{"compound": "Sc5TeSe5", "space_group": "P-1", "system": "bromine dopant on a selenium site (Br_Se) (site 3 of 3), 1 out of 15", "method": "HSE12s", "density of states within about 0.4 eV of the Fermi level [states/eV per atom]": 0.380}
{"compound": "YbPdCu4", "space_group": "F-43m", "system": "yttrium dopant on an ytterbium site (Y_Yb), 1 out of 4", "method": "SOGGA11", "density of states within about 0.4 eV of the Fermi level [states/eV per atom]": 0.367}
{"compound": "UIrGa5", "space_group": "P4/mmm", "method": "PBEsol+SOC", "density of states within about 0.4 eV of the Fermi level [states/eV per atom]": 0.821}
{"compound": "TaNb2N3", "space_group": "Imm2", "system": "vanadium dopant on a niobium site (site 2 of 2), 1 out of 8", "method": "HSE06 hybrid DFT", "density of states within about 0.4 eV of the Fermi level [states/eV per atom]": 0.040}
{"compound": "Sc2Rh5ZnB2", "space_group": "P4/mbm", "system": "nitrogen dopant on a boron site (N_B), 1 out of 8", "method": "HSE06 hybrid DFT", "density of states within about 0.4 eV of the Fermi level [states/eV per atom]": 0.268}
{"compound": "Ni3Sn2", "space_group": "C2/m", "system": "aluminum dopant on a tin site (Al_Sn) (6-fold site), 1 out of 12", "method": "GGA-PBEsol", "density of states within about 0.4 eV of the Fermi level [states/eV per atom]": 0.556}
{"compound": "LaZrN2", "space_group": "R-3m", "system": "phosphorus dopant on a nitrogen site (P_N), 1 out of 14", "method": "GGA-PBEsol", "density of states within about 0.4 eV of the Fermi level [states/eV per atom]": 0.278}
{"compound": "Ca4AuGa3", "space_group": "Pmm2", "system": "In substituting for Au, 1 in 4", "method": "HSE06 hybrid DFT", "density of states within about 0.4 eV of the Fermi level [states/eV per atom]": 0.492}
{"compound": "Zr4AlN2", "space_group": "Cmcm", "system": "neutral oxygen interstitial defect (O_i), simulation box of 28 atoms", "method": "MS-PBEl", "density of states within about 0.4 eV of the Fermi level [states/eV per atom]": 0.374}
{"compound": "LaScGa6", "space_group": "P4/mmm", "system": "tin dopant on a gallium site (Sn_Ga) (next to 8 Ga and 4 La), 1 out of 24", "method": "GGA-PBEsol", "density of states within about 0.4 eV of the Fermi level [states/eV per atom]": 0.430}
{"compound": "Ca2Ir2GaSi", "space_group": "P4mm", "system": "neutral hydrogen interstitial defect (H_i), simulation box of 24 atoms", "method": "GGA-PBEsol", "density of states within about 0.4 eV of the Fermi level [states/eV per atom]": 0.369}
{"compound": "Zr2CrWTa4C8", "space_group": "P-1", "method": "r2SCAN+rVV10", "density of states within about 0.4 eV of the Fermi level [states/eV per atom]": 0.297, "spin polarisation near the Fermi level [%]": -1.86, "largest spin moment on one atom [μB]": 2.380}